DFT results

With r2SCAN + T-matrix and Boltzmann transport, we obtain for a Co atom occupying a Si lattice site (Co_Si) in 4H-SiC (hexagonal Si position in the 4H lattice, charge q = -2, 3 unpaired e⁻, free-carrier scattering omitted, defects at 1E20/cm3, directional avg.) (remark: this method missed its lab check on dopants that give free carriers; the defect's scattering is probably a little low; leaves out scattering by the defect's spin or reorientation) a phononic thermal conductivity k_ph at 200 K of 383 W/mK, a phononic thermal conductivity k_ph at 400 K of 150 W/mK and a phononic thermal conductivity k_ph at 600 K of 99.8 W/mK.